* AgNbSi2 (P4/nmm): HSE06 bulk modulus 158 GPa
* Ru6NiCo (Cmmm), at the lattice parameters of CoNiCu6: HSE06 theoretical E_gap 0.00 eV